Calculated properties

| Compound | System | Method | Remark | Result |
|---|---|---|---|---|
| amorphous Ta2O5 with 4.7 OH per nm², carrying the product of O-H* + MoCp2H2 → O-MoH(C5H5)2* + H2 | reaction MoH(C5H5)2* + H2 → MoH2(C5H5)2* + H* (with that H on an atom that held the fragment, and then MoC10H12 leaves to the gas), 1.27 nm² cell, gas at 10 Pa | transition-state theory on rev-vdW-DF2//r²SCAN+rVV10 | not checked against measurements; one patch of a glass that a learned potential made; the precursor's own reaction is doubtful; the slab has a lower form | EA (Arrhenius) for volatile product desorption at 250 °C 1.07 eV; 250 °C desorption rate constant of the gaseous product, as log10(k/s⁻¹) 8.2 |
| hydroxylated monoclinic ZrO2(-111), with 4.5 bridging OH per nm², carrying the product of O-H* + Mo(NMe2)4 → O-Mo(NMe2)3* + HNMe2 | reaction Mo(NMe2)3* + H2 → MoH(NMe2)2* + HNMe2 (with further changes of bonds), 1.33 nm² cell, gas at 10 Pa | transition-state theory on HSE06-D3(BJ)//r²SCAN+rVV10 | not checked against measurements; a structure isn't fully relaxed; other bonds change too; the precursor's own reaction is doubtful | EA (Arrhenius) for volatile product desorption at 250 °C 0.71 eV; 250 °C desorption rate constant of the gaseous product, as log10(k/s⁻¹) 10.7 |
| model of the native oxide film on cobalt, wurtzite CoO(0001) with bridging OH at a surface density of 5.7 nm⁻² | reaction O-H* + MoO2Cl2 → O-MoO2Cl* + HCl at a full inhibitor layer of butylphosphonic acid (bound by BuPO3H2 → PC4H10O3* + H*; 2.8 per nm²), 1.40 nm² cell, gas at 10 Pa | transition-state theory on r²SCAN+rVV10 | not checked against measurements; other bonds change too; with estimated vibrations | EA (Arrhenius) for volatile product desorption at 400 °C 0.49 eV; log10(ν_des / s⁻¹) of the gaseous product at 400 °C 16.7; 400 °C desorption rate constant of the gaseous product, as log10(k/s⁻¹) 13.1 |
| GaN(0001) with 3/4 ML OH and 1/4 ML H2O on the top-layer Ga atoms | reaction O-H* + MoF6 → O-MoF5* + HF, 1.05 nm² cell, gas at 10 Pa | transition-state theory on rev-vdW-DF2//r²SCAN+rVV10 | not checked against measurements; the polar slab has an unscreened field; the slab has a lower form | EA (Arrhenius) for volatile product desorption at 250 °C 0.86 eV; 250 °C desorption rate constant of the gaseous product, as log10(k/s⁻¹) 8.8 |
| Mo (110), bare | reaction C11H19O2* + H2 → Hthd + H* at a full inhibitor layer of 2,2,6,6-tetramethyl-3,5-heptanedione (enol) (bound by Hthd → C11H19O2* + ½ H2; 1.3 per nm²), 1.54 nm² cell, gas at 10 Pa | transition-state theory on r²SCAN+rVV10 | this method missed its lab check on layers' densities and losses | EA (Arrhenius) for volatile product desorption at 250 °C 2.92 eV; log10(ν_des / s⁻¹) of the gaseous product at 250 °C 20.0; 250 °C desorption rate constant of the gaseous product, as log10(k/s⁻¹) -8.1 |
| non-crystalline Al2O3 with 7.2 surface OH groups per square nanometer | reaction C10H23OSi* + H2 → C10H24OSi + H* at a full inhibitor layer of (dimethylamino)dimethyl(octyl)silane (bound by SiMe2(nOct)(NMe2) + H* → SiC10H23* + C2H7N; 2.7 per nm²), 1.11 nm² cell, gas at 10 Pa | transition-state theory on HSE06-D3(BJ)//r²SCAN+rVV10 | r2SCAN+rVV10 missed its lab check on layers' densities and losses; one patch of a glass that a learned potential made; the slab has a lower form | EA (Arrhenius) for volatile product desorption at 250 °C 0.95 eV; 250 °C desorption rate constant of the gaseous product, as log10(k/s⁻¹) 11.7 |
| NH2/NH-terminated amorphous Si3N4 (4.3 NH2/nm², 4.3 NH/nm²) | reaction [C2H3O2]* + MoCp2H2 → H* + [C2H3O2]MoH(C5H5)2 (MoCp2H2 = bis(cyclopentadienyl)dihydridomolybdenum) at a full inhibitor layer of acetic acid (bound by AcOH + NH2* → C2H3O2* + NH3; 4.3 per nm²), less one molecule per cell,, 1.16 nm² cell, gas at 10 Pa | transition-state theory on r²SCAN+rVV10 | not checked against measurements; its edge-sharing tetrahedra may be unusually reactive; one patch of a glass that a learned potential made; the slab has a lower form; with estimated vibrations | EA (Arrhenius) for volatile product desorption at 250 °C 1.08 eV; log10(ν_des / s⁻¹) of the gaseous product at 250 °C 19.6; 250 °C desorption rate constant of the gaseous product, as log10(k/s⁻¹) 9.2 |
| TiN(111) surface with 1 ML of NH at the lattice positions of the next N layer | reaction Mo(CO)6 → Mo(CO)5* + CO, 0.93 nm² cell, gas at 10 Pa | transition-state theory on r²SCAN+rVV10 | not checked against measurements | EA (Arrhenius) for volatile product desorption at 250 °C 0.11 eV; log10(ν_des / s⁻¹) of the gaseous product at 250 °C 13.6; 250 °C desorption rate constant of the gaseous product, as log10(k/s⁻¹) 12.5 |
| chlorinated m-HfO2(-111) (2.3 terminal Cl/nm², 6.9 bridging Cl/nm²) | reaction Cl* + Hf(NEtMe)4 → NEtMe* + HfCl(NEtMe)3 (Hf(NEtMe)4 = tetrakis(ethylmethylamido)hafnium), 1.31 nm² cell, gas at 10 Pa | transition-state theory on r²SCAN+rVV10 | not checked against measurements; includes the strain of a crowded layer | EA (Arrhenius) for volatile product desorption at 250 °C 0.63 eV; log10(ν_des / s⁻¹) of the gaseous product at 250 °C 17.4; 250 °C desorption rate constant of the gaseous product, as log10(k/s⁻¹) 11.3 |
| amorphous WO3 with 4.1 OH per nm² (a model of tungsten's native oxide), carrying the product of O-H* + Mo(cht)(CO)3 → O-Mo(CO)3(cht·H)* | reaction Mo(CO)3(cht·H)* + H2 → MoH(CO)3* + cht·H2, 1.46 nm² cell, gas at 10 Pa | transition-state theory on HSE06-D3(BJ)//r²SCAN+rVV10 | not checked against measurements; one patch of a glass that a learned potential made; other bonds change too; the precursor's own reaction is doubtful | EA (Arrhenius) for volatile product desorption at 250 °C 0.83 eV; 250 °C desorption rate constant of the gaseous product, as log10(k/s⁻¹) 10.6 |
| Pt (111), bare | reaction [C4H9O3P]H* + Hf(NMe2)4 → [C4H9O3P]Hf(NMe2)3* + HNMe2 (Hf(NMe2)4 = tetrakis(dimethylamido)hafnium) at a full inhibitor layer of butylphosphonic acid (bound by BuPO3H2 → PC4H10O3* + ½ H2; 4.8 per nm²), 1.67 nm² cell, gas at 10 Pa | transition-state theory on rev-vdW-DF2//r²SCAN+rVV10 | not checked against measurements; a chelated product may be lower; an upper limit; with estimated vibrations | EA (Arrhenius) for volatile product desorption at 250 °C 0.66 eV; 250 °C desorption rate constant of the gaseous product, as log10(k/s⁻¹) 11.1 |
| non-crystalline SiO2 with 4.1 surface OH groups per square nanometer | reaction O-H* + Cu(hfac)2 → O-Cu(hfac)* + Hhfac (Cu(hfac)2 = bis(hexafluoroacetylacetonato)copper) at a full inhibitor layer of (dimethylamino)trimethylsilane (bound by SiMe3(NMe2) + H* → SiC3H9* + C2H7N; 2.8 per nm²), less one molecule per cell,, 1.45 nm² cell, gas at 10 Pa | transition-state theory on r²SCAN+rVV10 | not checked against measurements; one patch of a glass that a learned potential made; the slab has a lower form; with estimated vibrations | EA (Arrhenius) for volatile product desorption at 250 °C 0.66 eV; log10(ν_des / s⁻¹) of the gaseous product at 250 °C 18.4; 250 °C desorption rate constant of the gaseous product, as log10(k/s⁻¹) 12.0 |
| MoO2Br2-reacted AlN(0001) (N-H* → N-MoO2Br*, HBr byproduct) with an initial termination of NH2 on 3/4 and NH3 on 1/4 of the top Al sites | reaction MoO2Br* + H2 → MoHO2* + HBr, 1.00 nm² cell, gas at 10 Pa | transition-state theory on r²SCAN+rVV10 | not checked against measurements; the adsorbed by-product has given its proton to another atom; the polar slab has an unscreened field; the precursor's own reaction is doubtful; with estimated vibrations | EA (Arrhenius) for volatile product desorption at 250 °C 0.28 eV; log10(ν_des / s⁻¹) of the gaseous product at 250 °C 15.7; 250 °C desorption rate constant of the gaseous product, as log10(k/s⁻¹) 13.0 |
| 4H-SiC(0001) surface with each outermost Si atom capped by a single H | reaction Ru(PhEt)(Et-chd) → Ru(PhEt)* + Et-chd (Ru(PhEt)(Et-chd) = (1-ethyl-1,4-cyclohexadiene)(ethylbenzene)ruthenium), 0.98 nm² cell, gas at 10 Pa | transition-state theory on optB88-vdW//r²SCAN+rVV10 | not checked against measurements; on the hexagonally stacked one of this polytype's two terraces | EA (Arrhenius) for volatile product desorption at 250 °C 0.55 eV; 250 °C desorption rate constant of the gaseous product, as log10(k/s⁻¹) 11.3 |
| amorphous MoO3 with 4.1 OH/nm² (model of the native oxide on Mo) | reaction O-H* + Ru(EtCp)2 → O-Ru(EtCp)* + EtCpH (Ru(EtCp)2 = bis(ethylcyclopentadienyl)ruthenium) at a full inhibitor layer of (dimethylamino)trimethylsilane (bound by SiMe3(NMe2) + H* → SiC3H9* + C2H7N; 2.7 per nm²), less one molecule per cell,, 1.46 nm² cell, gas at 10 Pa | transition-state theory on rev-vdW-DF2//r²SCAN+rVV10 | not checked against measurements; one patch of a glass that a learned potential made; with estimated vibrations | EA (Arrhenius) for volatile product desorption at 250 °C 1.33 eV; 250 °C desorption rate constant of the gaseous product, as log10(k/s⁻¹) 5.8 |
| amorphous InGaZnO4 with 6.9 OH per nm² | reaction O-H* + MoF6 → O-MoF5* + HF (with that O pulled off the surface in the product's settled form), 1.16 nm² cell, gas at 10 Pa | transition-state theory on ωB97M-V//r²SCAN+rVV10 | not checked against measurements; a lower, reacted state exists; one patch of a glass that a learned potential made; other bonds change too; the slab has a lower form; with estimated vibrations | EA (Arrhenius) for volatile product desorption at 250 °C 0.82 eV; 250 °C desorption rate constant of the gaseous product, as log10(k/s⁻¹) 8.5 |
| hydroxylated wurtzite ZnO(0001), with 5.6 bridging OH per nm² | reaction O-H* + Hf(NEtMe)4 → O-Hf(NEtMe)3* + HNEtMe (Hf(NEtMe)4 = tetrakis(ethylmethylamido)hafnium), 1.08 nm² cell, gas at 10 Pa | transition-state theory on HSE06-D3(BJ)//r²SCAN+rVV10 | not checked against measurements; other bonds change too; the polar slab has an unscreened field; with estimated vibrations | EA (Arrhenius) for volatile product desorption at 250 °C 0.50 eV; 250 °C desorption rate constant of the gaseous product, as log10(k/s⁻¹) 11.2 |
| Ru (0001), bare | reaction C7H18NSi* + H2O → SiMe3(NEt2) + OH* at a full inhibitor layer of (diethylamino)trimethylsilane (bound by SiMe3(NEt2) → SiC7H18N* + ½ H2; 1.9 per nm²), 1.57 nm² cell, gas at 10 Pa | transition-state theory on r²SCAN+rVV10 | this method missed its lab check on layers' densities and losses; other bonds change too | EA (Arrhenius) for volatile product desorption at 250 °C 1.06 eV; log10(ν_des / s⁻¹) of the gaseous product at 250 °C 17.6; 250 °C desorption rate constant of the gaseous product, as log10(k/s⁻¹) 7.4 |
| bare C54-phase TiSi2(001) | reaction C4H10O3P* + H2 → BuPO3H2 + H* at a full inhibitor layer of butylphosphonic acid (bound by BuPO3H2 → PC4H10O3* + H*; 3.8 per nm²), 1.57 nm² cell, gas at 10 Pa | transition-state theory on optB88-vdW//r²SCAN+rVV10 | r2SCAN+rVV10 missed its lab check on layers' densities and losses; may be too slow, as its settled product isn't used; the slab has a lower form | EA (Arrhenius) for volatile product desorption at 250 °C 3.23 eV; 250 °C desorption rate constant of the gaseous product, as log10(k/s⁻¹) -10.7 |
| Cu (111), bare | reaction [C4H9S]* + AlEt3 → Et* + [C4H9S]AlEt2 (AlEt3 = triethylaluminium) at a full inhibitor layer of butanethiol (bound by BuSH → C4H9S* + ½ H2; 6.1 per nm²), 1.48 nm² cell, gas at 10 Pa | transition-state theory on optB88-vdW//r²SCAN+rVV10 | not checked against measurements; a surface atom is drawn up, over an unknown barrier; with estimated vibrations | EA (Arrhenius) for volatile product desorption at 250 °C 1.03 eV; 250 °C desorption rate constant of the gaseous product, as log10(k/s⁻¹) 8.6 |
| Co (0001), bare | reaction C6H9* + H2 → hexyne + H* at a full inhibitor layer of 3-hexyne (bound by hexyne → C6H9* + ½ H2; 3.4 per nm²), 1.47 nm² cell, gas at 10 Pa | transition-state theory on rev-vdW-DF2//r²SCAN+rVV10 | r2SCAN+rVV10 missed its lab check on layers' densities and losses | EA (Arrhenius) for volatile product desorption at 250 °C 1.65 eV; 250 °C desorption rate constant of the gaseous product, as log10(k/s⁻¹) 4.3 |
| Cu2O(100) with 5.6 bridging OH per nm² (a model of copper's native oxide), carrying the product of O-H* + Mo(NtBu)2(NMe2)2 → O-Mo(NtBu)2(NMe2)* + HNMe2 | reaction Mo(NtBu)2(NMe2)* + H2 → MoH(NtBu)2* + HNMe2, 1.43 nm² cell, gas at 10 Pa | transition-state theory on rev-vdW-DF2//r²SCAN+rVV10 | not checked against measurements | EA (Arrhenius) for volatile product desorption at 250 °C 0.68 eV; 250 °C desorption rate constant of the gaseous product, as log10(k/s⁻¹) 11.0 |
| W (110), bare | reaction C5H7N2* + H2 → IMe + H* at a full inhibitor layer of 1,3-dimethylimidazol-2-ylidene (bound by IMe → C5H7N2* + ½ H2; 3.4 per nm²), 1.48 nm² cell, gas at 10 Pa | transition-state theory on r²SCAN+rVV10 | this method missed its lab check on layers' densities and losses | EA (Arrhenius) for volatile product desorption at 250 °C 1.89 eV; log10(ν_des / s⁻¹) of the gaseous product at 250 °C 18.9; 250 °C desorption rate constant of the gaseous product, as log10(k/s⁻¹) 0.7 |
| OH/H-terminated Si(100)-(2×1) (one of each per dimer, all OH on the same side of the dimer row) | reaction O-H* + MoCl5 → O-MoCl4* + HCl, 1.18 nm² cell, gas at 10 Pa | transition-state theory on r²SCAN+rVV10 | not checked against measurements; a lower, reacted state exists; other bonds change too | EA (Arrhenius) for volatile product desorption at 250 °C 0.24 eV; log10(ν_des / s⁻¹) of the gaseous product at 250 °C 14.6; 250 °C desorption rate constant of the gaseous product, as log10(k/s⁻¹) 12.3 |
| O-MoH(C5H5)2*-modified a-TiO2 (4.1 OH per square nanometre), the chemisorbed product of O-H* + MoCp2H2 → O-MoH(C5H5)2* + H2 | reaction MoH(C5H5)2* + H2 → MoH2(C5H5)2* + H* (with that H on an atom that held the fragment, and then MoC10H12 leaves to the gas), 1.46 nm² cell, gas at 10 Pa | transition-state theory on optB88-vdW//r²SCAN+rVV10 | not checked against measurements; one patch of a glass that a learned potential made; with estimated vibrations | EA (Arrhenius) for volatile product desorption at 250 °C 1.29 eV; 250 °C desorption rate constant of the gaseous product, as log10(k/s⁻¹) 5.7 |